First-principles data

The recoil ejection of Br from the surface of H-passivated Si(100)-2×1 (one H on every dimer atom) after H-to-Br exchange at an areal density of 0.8 nm⁻² (4.922 eV Br recoil perpendicular to and away from the surface, outermost site, 1 Br–Si surface bond, cell area 1.18 nm², 0 K, one run) was studied in r2SCAN molecular dynamics, where its E_kin,⊥ of the Br atom at 16.19 fs equals 4.12 eV, its E_kin,⊥ of the Br atom at 33.79 fs equals 3.00 eV, its E_kin,⊥ of the Br atom at 53.59 fs equals 2.03 eV, its E_kin,⊥ of the Br atom at 77.79 fs equals 1.25 eV and its E_kin,⊥ of the Br atom at 110.79 fs equals 0.81 eV.